crystal & space group & system & theory & remark & highest optical phonon frequency at Γ [1/cm] \\
\hline
RuPt5 & Cmmm & - & r²SCAN & without LO-TO splitting & 194 \\
Fe$_3$CoNi$_2$ & Pmmm, no. 47 & - & PET-OMat-S (machine-learned potential) & without LO-TO splitting & 286 \\
Ar & P63/mmc & at 3 GPa & r²SCAN+D3(BJ) & without LO-TO splitting & 150 \\
W$_8$Hg & I4/mmm, no. 139 & in the unit cell of Ta$_8$Hg & r²SCAN & without LO-TO splitting & 187 \\